Computed values

tetragonal Ca3BN3 (space group P4/mmm); r2SCAN; energy of formation: -1.28 eV per atom
orthorhombic MnLu2Si4 (space group Amm2); r2SCAN; net moment: 0.00 μB per atom
monoclinic Cu3TlSe2 (space group C2/m); HSE06; computed least direct gap: 0.93 eV
monoclinic FeRb2I4 (space group P2_1); r2SCAN+U+rVV10; density: 4.06 g/cm³; energy above competing phases: -11 meV/atom
tetragonal Cu2Mg3Sc4 (space group I4/mmm), spin polarization neglected; r2SCAN; density: 3.42 g/cm³; cohesive energy: 3.32 eV/atom; states at Fermi level: 0.52 per eV per atom
Sr2TiVO6 (space group Fm-3m); r2SCAN; density: 5.29 g/cm³; energy above competing phases: 11 meV/atom; cohesive energy: 6.23 eV/atom; states at Fermi level: 0.25 per eV per atom
tetragonal NbK2HO3 (space group I4mm); r2SCAN; computed band gap: 2.01 eV
cubic Be4RhGe (space group F-43m); r2SCAN; density: 5.97 g/cm³; energy above competing phases: 117 meV/atom; cohesive energy: 4.33 eV/atom; states at Fermi level: 0.17 per eV per atom